First-principles data

DFT (PBEsol) predicts that NaLa2TaS6 (R3, No. 146) has a Debye characteristic temperature from elastic data of 202.4 K.

rev-vdW-DF2 predicts that Ti2RuZn (P4/mmm, No. 123) has a Debye characteristic temperature from elastic data of 435.0 K.

DFT (PBEsol) gives CuCdAlSe3 (Cm, No. 8) a Debye characteristic temperature from elastic data of 245.4 K.

DFT (PBEsol) predicts that NbW2TiC4 (Cmm2, No. 35) has a Debye characteristic temperature from elastic data of 585.4 K.